Formula; Space group; Functional; Result
PtSrAs; P63/mmc; r²SCAN; "modulus of rigidity (G) 34 GPa; modulus of elasticity 90 GPa"
MnRbTe2; I-4m2; r²SCAN; "max. atomic moment 4.16 μ_B; magnetization 0.33 T; abs((N_↑ − N_↓)/(N_↑ + N_↓)) at EF 100 %; energy advantage of parallel spin alignment over the best alternative arrangement 31 meV per magnetic atom"
Ru3TiB2; P3m1; r²SCAN; E_f -0.46 eV/atom
Be8Co2MgSi; P3m1; r²SCAN; E_f -0.15 eV/atom
NbOF; P-1; HSE; magnetization M 0.00 μB per atom
stannite-type CZSiS(001); -; r²SCAN; IP 4.91 eV
MoCoNi2O6; Pna21; r2SCAN+U; calculated min. direct gap 1.88 eV
Cr3SrSi; Pmma; r²SCAN; "density 4.79 g/cm3; formation energy with respect to competing phases 48 meV atom⁻¹; cohesive energy Ec 3.56 eV/atom; DOS at the Fermi level 0.13 per eV per atom"